Calculated properties

We ran transition-state theory on HSE06-D3(BJ)//r2SCAN+rVV10 on the reaction H2S → SH* + H* (dissociative adsorption) on unpassivated monoclinic WO3(001) surface (1.08 nm² cell) (remark: r2SCAN+rVV10 missed its lab check on barriers) and found that its base-10 logarithm of the rate constant (s⁻¹) at 400 °C, with the adsorbed state as the initial state is 4.2.
We ran optB88-vdW//rev-vdW-DF2 on the surface reaction Al(CH3)3* + ZrCl4* → Al(CH3)3Cl* + ZrCl3* on Al-terminated D0_23-ZrAl3(110) (remark: the same calculation in rev-vdW-DF2 missed its lab check) and found that its E_act vs. separately adsorbed reactants is 1.53 eV.
We ran LAK on r2SCAN geometries on an In atom (bonded to 5 O; 3.24 Å from the defect) at an O vacancy (charge +2; the missing O was bonded to 2 In and 1 Ga; nearest metals In at 2.5 Å, Ga at 2.6 Å, In at 2.6 Å, In at 3.2 Å and In at 3.5 Å) in amorphous indium gallium zinc oxide with an atomic ratio of In:Ga:Zn = 4:1:1 (remark: such values missed their lab check, which had only other elements; a learned potential made the glass) and found that its ¹¹⁵In quadrupolar coupling constant C_Q is -189 MHz.
When CH3N(CH3)CH2CH2NCH* → CH3N(CH3)CH2CH2N* + CH* on Al-terminated Ni2Al3(10-11) is calculated with optB88-vdW//rev-vdW-DF2 (remark: not checked against measurements), the energy of reaction with all species adsorbed separately is -1.47 eV.
When interstitial Co in Si2CN4 in Aea2 is calculated with r2SCAN with HSE06 band edges (remark: a lower state may be missing; less sure for a partly filled d or f shell; an unsure finite-size correction; the host's gap may be too narrow), the transition level ε(2+/+) measured from the VBM is 1.56 eV and the transition level ε(2+/+) measured down from the CBM is 4.21 eV.
We ran HSE06 on r2SCAN+rVV10 geometries on SnS-type Pb2STe monolayer, PbS side up and PbTe side down (relaxed from a polar start) (remark: not checked against measurements; another form is lower than the polar one) and found that its calculated VBM–CBM gap is 1.49 eV.
When a pair made of an As antisite on the Ga site and Ga-site Sn in zinc-blende GaAs in F-43m (charge 0, spin 1/2, about Cs symmetry, nucleus: As with 4 Ga at 2.44 to 2.45 Å, 5.56 Å from the atom with the most spin) is calculated with DD-PBE0 on HSE06 geometries (remark: the isotropic part lacks core polarization), the ⁷⁵As isotropic hfcc is 51.6 MHz and the ⁷⁵As dipolar hyperfine coupling A_dip (A∥ = A_iso + 2A_dip) is 4.19 MHz.
When cleavage fracture on (10-14) planes in AlN in P63mc (wurtzite structure, cut between atomic planes 0.38 Å apart, with Al outermost on both sides) is calculated with r2SCAN, the unrelaxed E_sep (opening δ = 1.4 Å) is 5.861 J m-2, the unrelaxed E_sep (opening δ = 1.9 Å) is 6.978 J m-2, the unrelaxed E_sep (opening δ = 2.6 Å) is 7.674 J m-2 and the unrelaxed E_sep (opening δ = 3.6 Å) is 7.964 J m-2.